Computed values

According to DFT-r2SCAN, CeZnPN (R$\bar{3}$m, no. 166) has a field gradient Vzz (Zn) of 3.19 ×10²¹ V/m², a field gradient's asymmetry (Zn) of 0.00, a quadrupole coupling size (Zn) of 9.41 MHz, a highest NQR line (Zn) of 2.82 MHz, a field gradient Vzz (P) of 0.32 ×10²¹ V/m² and a field gradient's asymmetry (P) of 0.00. According to r²SCAN+U, Na$_3$Ni$_2$PtO$_6$ (C2/m, no. 12) has a mean Bader basin volume (Na) of 7.5 Å³, a mean Bader basin volume (Ni) of 8.8 Å³, a mean Bader basin volume (Pt) of 12.3 Å³ and a mean Bader basin volume (O) of 12.3 Å³.